Ba(H2PO4)2 (Pccn): calculated and measured properties

### Density
| source | value | notes |
|---|---|---|
| r²SCAN | 3.2 g/cm³ | calculated |
| experiment | 3.21 g/cm³ | orthorhombic, single crystal |